Computed values

interstitial H in amorphous In-Sb oxide (In:Sb = 5:1), mean over sites | HSE06 (relaxed in HSE06) (remark: a learned potential made the glass; probably too shallow; leaves out levels buried in the valence band, so may be too shallow) | Kohn-Sham eigenvalue of the occupied H state minus E_CBM (q = -1) -1.75 eV